First-principles data

crystal & space group & system & functional & remark & result \\
\hline
Ce in place of Hf at the 180° domain wall on (100) in polar orthorhombic (Pca21) HfO2 & - & with the tetragonal pattern kept and the polar layers in register, charge 0, defect at (0, 0, 0) of the non-polar parent's cell, one defect per 51 Å² of wall, wall moving with oxygen staying in its cation tetrahedron & r2SCAN+rVV10 & not checked against measurements; the fixed cell favours places midway through a step; depends on the cell's width & barrier for the wall to step through the defect (easier direction) 0.070 eV; barrier for the wall to step through the defect (harder direction) 0.071 eV; highest overall climb for the wall to pass the defect (easier direction) 0.413 eV; highest overall climb for the wall to pass the defect (harder direction) 0.418 eV \\
amorphous HfO2 (6.7 F nm⁻²) & - & etch step *HfF5 + *O + HF(g) + H2O(g) → *HfF5-F + *O-H + H2O(g) (HF splitting its H-F bond over HfF5 and O, with H2O as the proton's relay), at a site where one Hf atom starts bonded to F at 1.89, F at 2.06, F at 2.09, F at 2.15, F at 2.16, O at 1.96 Å, 1.19 nm² cell & r2SCAN+rVV10 & one patch of a glass that a learned potential made; one site of one small amorphous model; the saddle may be that of another motion; the surface is metastable, as it has a lower form & Hf-F distance at the transition state (a bond that the reaction forms) 2.28 Å; O-H distance at the transition state (a bond that the reaction forms, shorter of two) 1.49 Å; O-H distance at the transition state (a bond that the reaction forms, longer of two) 2.45 Å; F-H distance at the transition state (a bond that the reaction breaks) 0.99 Å; O-H distance at the transition state (a bond that the reaction breaks) 0.97 Å; lower bound on the transition state's imaginary frequency 101 cm-1 \\
β-Si3N4(0001) functionalized with NH2 at 6.0/nm² and NH at 6.0/nm² & - & band of the rock of NH2 bonded to Si (mixed with the bend of NH bonded to two Si; 7 modes per cell) at the reacting site before the step N-MoF5* + N2H4 → N-MoF4(NHNH2)* + HF (earlier: MoF6 binds at N-H and loses F as HF; one surface proton had also moved), 1.5 nm² cell & PBEsol & such values missed their lab check in r2SCAN+rVV10; less sure, as it couples to atoms that were held & harmonic wavenumber (intensity-weighted mean) 832 cm-1 \\
amorphous SiO2 with 4.1 OH per nm² & - & (1,3-cyclohexadiene)(p-cymene)ruthenium adsorbed on a full inhibitor layer of (dimethylamino)trimethylsilane (bound by SiMe3(NMe2) + H* → SiC3H9* + C2H7N; 2.8 per nm²), less one molecule per cell,, 1.45 nm² cell & ωB97M-V//r2SCAN+rVV10 & not checked against measurements; one patch of a glass that a learned potential made; the slab has a lower form & molecular adsorption energy (negative if bound) -1.06 eV \\
glassy InGaZnO4 & - & In atom (bonded to 6 O; 3.53 Å from the defect) at an O vacancy (charge 0; the missing O was bonded to 1 In, 1 Ga and 1 Zn; nearest metals In at 1.8 Å, Zn at 1.9 Å, Ga at 2.3 Å, In at 2.9 Å and In at 3.5 Å) & r²SCAN & not checked against measurements; a learned potential made the glass; with the core hole its sign may differ & initial-state In 1s binding-energy shift (relative to its element's mean in the defect-free film) -0.20 eV; initial-state In 1s binding-energy shift (relative to the same atom without the defect) -0.01 eV \\
Rh thermal ALD on Rh(111) with Rh(CH2CHCH2)3 as the precursor and N2O as the co-reactant & - & doses: 10 Pa for 2 s then 100 Pa for 10 s, with 5 s purges & a mean-field microkinetic model on optB88-vdW//rev-vdW-DF2 (worse than guessing on published processes) & this model missed its lab check; the model has no sink for the precursor's carbon, so any that stays limits growth; no growth of Rh, with solid C favoured; that may be false, as this functional puts deposition too far uphill & net Rh growth per cycle (100 °C) 0.00 atoms/nm² \\
polar orthorhombic (Pca21) ZrO2 with Mg on 3.12% of the cation sites and compensating vacancies on 1.56% of the O sites & - & clamped to the polar phase's (111) plane at -1% biaxial strain, in its own lowest orientation, one quasi-random Zr31MgO63 cell & HSE06 on r2SCAN+rVV10 geometries & not checked against measurements & energy relative to the polar Pca21 film 0.0 meV per formula unit \\
AlSb & F-43m & Mg on Al's site, charge -1, no free-carrier scattering, 1e20 defects/cm³ & HSE06 (partly with r2SCAN force constants) + T-matrix and Boltzmann transport & the same calculation in r2SCAN missed its lab check on dopants that give free carriers & lattice thermal conductivity at 300 K (with only the defect's mass change) 68.0 W/(m K) \\
YAl3N4 & Cm, #8 & point defect Si_{N}, an ordered alloy, on the 2a site with 4 Al neighbours at a mean 2.02 Å & DD-RSH-CAM & a lower state may be missing; this method missed its lab check on levels & emission width at 300 K (hole capture at charge -1) 0.52 eV \\
the reaction SiI2N(CH3)2* → N(CH3)2* + SiI2* on Si-terminated C49-TiSi2(021) (axes a < c < b) & - & - & harmonic transition-state theory on optB88-vdW//rev-vdW-DF2 & the same calculation in rev-vdW-DF2 missed its lab check on barriers; an adsorbate has partly split; the saddle has no imaginary mode on a rigid slab; further bonds break past the saddle & log10 of the backward rate constant in s⁻¹ (300 °C, per site at unit coverages) 7.7 \\
clean (0001) facet of Ru & - & tricarbonyl(1,3-cyclohexadiene)ruthenium adsorbed on a full inhibitor layer of butanal (bound by butanal → C4H7O* + ½ H2; 3.8 per nm²), 1.57 nm² cell, gas at 10 Pa & transition-state theory on optB88-vdW//r2SCAN+rVV10 & not checked against measurements; with estimated vibrations & log10 of the equilibrium fractional coverage by the intact molecule, ignoring reactions (250 °C) -6.6 \\
clean Ta(110) single-crystal surface & - & ordered monolayer of the phosphonic acid C4H11O3P (R-PO(OH)2 → RPO3H* + ½ H2, R = butyl), 5.21 molecules per nm², 2 per cell & rev-vdW-DF2 & not checked against measurements; a proton has passed between the heads, so the equation gives their average form & reaction energy per molecule (from the uncoated surface and the gas, negative if favourable) -3.08 eV; reaction energy per area (from the uncoated surface and the gas, negative if favourable) -16.1 eV/nm² \\
the gas-phase reaction SeCl2 + NH3 → SeCl(NH2) + HCl & - & - & ωB97M-V//PBE0-D3(BJ) & not checked against measurements & reaction enthalpy at 298 K 1.3 kJ/mol; Gibbs energy of reaction at 298 K and 1 bar 3 kJ/mol; Gibbs energy of reaction at 500 K and 1 bar 4 kJ/mol; Gibbs energy of reaction at 700 K and 1 bar 4 kJ/mol \\
SiC adsorbed on Al-terminated Al3Ta(110) & - & - & rev-vdW-DF2 & - & net Bader charge on the adsorbate -2.46 e; work function change on adsorption (one adsorbate per 1.4 nm²) 0.37 eV; highest harmonic wavenumber of the adsorbate 809 cm-1 \\
single gas-phase pair of neutral N and Mn atoms & - & lowest electronic state found, classical scattering by the repulsive part of the potential, by centre-of-mass energy & scalar-relativistic LDA & not checked against measurements & momentum-transfer cross section (at 100 eV) 1.82 Å²; momentum-transfer cross section (at 300 eV) 1.11 Å²; momentum-transfer cross section (at 1000 eV) 0.535 Å²; momentum-transfer cross section (at 3000 eV) 0.222 Å² \\
an adlayer of ZrCp on Si-terminated ZrSi2(021) (axes c < a < b) & - & 0.92 nm² cell & rev-vdW-DF2 & - & work function (1.1 per nm²) 4.39 eV; mean Bader charge per adsorbate (1.1 per nm²) 0.92 e; work function (2.2 per nm²) 4.11 eV; mean Bader charge per adsorbate (2.2 per nm²) 0.85 e; work function (3.3 per nm²) 3.52 eV; mean Bader charge per adsorbate (3.3 per nm²) 0.71 e \\
the 180° domain wall on (11-20) in wurtzite Al0.917La0.083N & - & the armchair inversion boundary, one random arrangement of 240 sites & r2SCAN+rVV10 & - & mean bond length of Al (inside a domain) 1.907 Å; mean bond length of La (inside a domain) 2.326 Å; mean bond length of Al (at the wall) 1.899 Å; mean bond length of La (at the wall) 2.336 Å \\
gaseous MoBr5⁻ & - & triplet, anion of: molybdenum pentabromide & ωB97X-D3(BJ) & - & shortest Mo-Br distance (center to ligand) 2.403 Å; longest Mo-Br distance (center to ligand) 2.518 Å; smallest Br-Mo-Br angle 90 degrees; largest Br-Mo-Br angle 180 degrees \\
hydrogenated amorphous silicon carbonitride (SiCN:H) with 39% H (modelled as Si36N22C28H54) & - & reaction Si-N + NH3 → Si-NH2 + H-N of one molecule with one Si-N bond, at one 1.77 Å bond picked for a low transition state, with the attacked Si bonded to 3 N and 1 C, and the leaving N to 3 Si at angles of 118° and 122° to the bond, before the molecule comes & r2SCAN+rVV10 & the glass is a bond-switching model & Bader charge of the attacked Si 3.03 e; Bader charge of the leaving N -2.31 e \\
gas-phase dissociative ionization e⁻ + TiCl3(NMe2) → TiCl2(NMe2)⁺ + Cl + 2 e⁻ & - & - & ωB97M-V//ωB97X-D3(BJ) & not checked against measurements & thermochemical threshold energy at 0 K 11.71 eV \\
IrF3/Ir(111) & - & - & optB88-vdW//rev-vdW-DF2 & the same calculation in rev-vdW-DF2 missed its lab check on binding energies & harmonic free energy of adsorption at 10 Pa (200 °C) -2.77 eV; harmonic free energy of adsorption at 10 Pa (300 °C) -2.48 eV; harmonic free energy of adsorption at 10 Pa (400 °C) -2.19 eV \\
tetragonal P42/nmc Hf0.5Zr0.5O2 with La and Nb substituting 12.5% and 12.5% of the cations, respectively & - & stress-free, one quasi-random Hf12Zr12La4Nb4O64 cell & r²SCAN & not checked against measurements & shortest edge of the pseudocubic cell 5.159 Å; middle edge of the pseudocubic cell 5.166 Å; longest edge of the pseudocubic cell 5.262 Å \\
SiH3SiH* → SiH3* + SiH* reaction on nickel-terminated δ-Ni2Si(100) (axes b < a < c) & - & - & optB88-vdW//rev-vdW-DF2 & the same calculation in rev-vdW-DF2 missed its lab check & activation barrier from the adsorbed reactant 0.10 eV \\
gas-phase reaction OsCp2 + H2O → OsCp(OH) + CpH & - & - & r2SCAN-D4//PBE0-D3(BJ) & not checked against measurements & reaction enthalpy at 298 K 243.2 kJ/mol \\
reaction Ti(N(CH3)2)3(Cp)* + H* → Ti(N(CH3)2)3* + CpH* on Al-terminated γ-TiAl(110) & - & - & optB88-vdW//rev-vdW-DF2 & this method puts whole depositions too far uphill & reaction energy (each species adsorbed separately) -0.32 eV \\
V_O in amorphous In-Ga-O (In:Ga = 1:2 at. ratio) & - & Fermi level at the conduction band minimum, against ½O2 & DD-PBE0 & a learned potential made the glass; not checked against measurements & standard deviation over samples of the lowest formation energy plus long-range migration barrier (charge +2) 0.26 eV \\
amorphous SiCN:H dielectric whose H atomic fraction is 21% (represented by Si46N32C26H28) & - & one HF molecule, at one cell's bottleneck, in a ring of 9 Si, 4 C and 5 N atoms, centred 1.35 Å from the nearest atom of the undisturbed glass, closest contact H to H 1.80 Å & PBE0-D3(BJ) on r2SCAN+rVV10 geometries & not checked against measurements; the glass is a bond-switching model; for the intact gas, which may also react with the glass & barrier to permeation (highest point of the easiest path through the glass, relative to the free gas) 0.92 eV; barrier to diffusion (highest point of the easiest path through the glass, relative to the lowest site) 1.58 eV \\
Ni(PF3)3(ads) on the mixed Ni–Si termination of NiSi(010) (unit cell edges b < a < c) & - & - & rev-vdW-DF2 & the surface itself rearranges & net Bader charge on the adsorbate -0.29 e; work function change on adsorption (one adsorbate per 1.73 nm²) 0.07 eV; highest harmonic wavenumber of the adsorbate 847 cm-1 \\
clean Si(001)-2×1 & - & reaction SiH2Br2(g) → SiH2Br* + Br* (dissociative adsorption; the two halves go to the two atoms of one dimer) at whichever two nearby dimer atoms give the lowest path (bare Si and bare Si), 2.36 nm² cell & transition-state theory on rev-vdW-DF2//r2SCAN+rVV10 & r2SCAN+rVV10 missed its lab check on barriers & log10 of the rate of crossing the barrier in s⁻¹ (from the gas at 1 Torr, per free site, 400 °C) 3.6; log10 of the rate of crossing the barrier in s⁻¹ (from the gas at 1 Torr, per free site, 600 °C) 3.0; log10 of the rate of crossing the barrier in s⁻¹ (from the gas at 1 Torr, per free site, 800 °C) 2.6; log10 of the rate of crossing the barrier in s⁻¹ (from the gas at 1 Torr, per free site, 1000 °C) 2.4; log10 of the rate constant of crossing the barrier in s⁻¹ (from the adsorbed state, 400 °C) 11.7; log10 of the rate constant of crossing the barrier in s⁻¹ (from the adsorbed state, 600 °C) 11.7 \\
freestanding 1T-SnS2 monolayer with one Sn vacancy & - & - & dielectric-dependent range-separated hybrid r2SCAN & the same atoms are lower as another defect; one charge is never the lowest in HSE06 (negative U); such values missed their lab check & transition level above valence band (+2/+1) 1.13 eV; transition level below conduction band (+2/+1) 2.45 eV; transition level relative to the vacuum level (+2/+1) -6.89 eV; transition level above valence band (+1/0) 1.13 eV; transition level below conduction band (+1/0) 2.46 eV; transition level relative to the vacuum level (+1/0) -6.90 eV \\
surface reaction Si2H6(ads) → 2 SiH3(ads) on the Si-terminated (210) face of TiSi (lattice parameters b < c < a) & - & - & rev-vdW-DF2 & this method missed its lab check; an adsorbate has partly split & activation barrier from the adsorbed reactant 0.55 eV \\
NiRhP & P-62m & r2SCAN structure & PBEsol + Boltzmann transport with a constant mean free path & the same calculation in r2SCAN missed its lab check; the mean Hall coefficient's sign depends on the scattering that is assumed & ordinary weak-field Hall coefficient at 295 K (negative if electron-like) (field along a) 4.24 ×10⁻¹⁰ m³/C; ordinary weak-field Hall coefficient at 295 K (negative if electron-like) (field along c) 1.68 ×10⁻¹⁰ m³/C; ordinary weak-field Hall coefficient at 295 K (negative if electron-like) (averaged over directions) 3.39 ×10⁻¹⁰ m³/C \\